DFT results

formula & symmetry & system & theory & result \\
\hline
trigonal Ga$_3$AsSb$_2$ & P3m1, no. 156 & neutral gallium on the antimony site (site 1 of 2), 24-atom supercell, referenced to the pure elements & PBE & E$_f$ 0.94 eV \\
MgZnO2 & R-3m & (11-20) surface, 4.6 Å film & HSE06 & electron affinity χ 3.65 eV \\
SnSi2Ge3 & Imm2 & - & PBEsol & enthalpy of formation 0.04 eV per atom \\
rhombohedral Pt (platinum) & R$\bar{3}$m, no. 166 & neutral platinum interstitial, 27-atom supercell at +2.4% equibiaxial strain parallel to (111), pure elements as reservoirs & MEAM (force field) & E$_f$ 8.27 eV \\